Calculations on the Ti-In compound Ti$_3$In in Pm$\bar{3}$m, no. 221 with HSE06 hybrid DFT yield a density of electronic states g(E) within roughly 0.2 eV on either side of the Fermi level of 0.717 states/eV per atom.